Computed values

| Compound | Case | Theory | Remark | Energy change on dissociation at 0 K [eV] |
|---|---|---|---|---|
| gas-phase dissociation Sn(vinyl)3⁻ → Sn(vinyl)2⁻ + C2H3 | - | ωB97M-V//ωB97X-D3(BJ) | not checked against measurements | 2.81 |
| gas-phase dissociation HfCl4(NCMe)⁻ → HfCl3(NCMe) + Cl⁻ | NCMe: acetonitrile | ωB97M-V//ωB97X-D3(BJ) | not checked against measurements | 2.38 |
| cleavage of the free Ni(PH3) cation into Ni⁺ and a neutral PH3 fragment | - | ωB97M-V//ωB97X-D3(BJ) | not checked against measurements; unsure, as CCSD(T) disagrees | 2.34 |
| the gas-phase dissociation HNCO⁻ → CO + NH⁻ | parent molecule: isocyanic acid | ωB97M-V//ωB97X-D3(BJ) | not checked against measurements; the ion is at best metastable | 2.92 |
| gas-phase dissociation RhCp(NCMe)⁺ → Rh(NCMe)⁺ (rearranged) + Cp | NCMe: acetonitrile | ωB97M-V//ωB97X-D3(BJ) | not checked against measurements | 3.52 |
| gas-phase dissociation AsH(iPr)⁺ (rearranged) → AsH + iPr⁺ | - | ωB97M-V//ωB97X-D3(BJ) | not checked against measurements | 1.81 |
| BI⁻ formation by gas-phase elimination of atomic F from BFI⁻ | - | ωB97M-V//ωB97X-D3(BJ) | not checked against measurements | 7.18 |
| Cu(N2)⁻ formation by gas-phase elimination of atomic Cl from CuCl(N2)⁻ | - | ωB97M-V//ωB97X-D3(BJ) | not checked against measurements | 4.13 |